Calculated properties

DFT-r2SCAN gives BaTiP<sub>2</sub>S<sub>8</sub> in P-3 an electron effective mass of 1.82 m_e.
DFT (LDA) predicts that SrCa2As2 in P-3m1 has an electron effective mass of 0.65 m_e.
DFT-HSE06 gives In4GaP3Sb2 in Imm2 an electron effective mass of 0.05 m_e.
DFT (LDA) gives Sr3Bi2Se6 in R-3m an electron effective mass of 0.22 m_e.
DFT-PBEsol gives CsRbPdH4 in Pmmm an electron effective mass of 0.31 m_e.
SCAN gives Ba<sub>2</sub>Al<sub>2</sub>Se<sub>5</sub> in P-3m1 an electron effective mass of 0.52 m_e.
DFT-r2SCAN gives Cs<sub>2</sub>Au<sub>2</sub>Zn<sub>2</sub>Te<sub>3</sub>Se in Cm (remark: doubtful) an electron effective mass of 0.34 m_e.
DFT-PBEsol gives Hg<sub>2</sub>Zn<sub>4</sub>S<sub>3</sub>Se<sub>3</sub> in P3m1 an electron effective mass of 0.06 m_e.
DFT-r2SCAN gives FrPdH in Cmcm an electron effective mass of 0.56 m_e.
DFT-PBEsol predicts that K3H2Cl in P-3m1 has an electron effective mass of 0.51 m_e.
HLE17 gives MgGePN in I2<sub>1</sub>2<sub>1</sub>2<sub>1</sub> an electron effective mass of 0.19 m_e.
BLYP predicts that LiScNiSi in F-43m (remark: doubtful) has an electron effective mass of 0.92 m_e.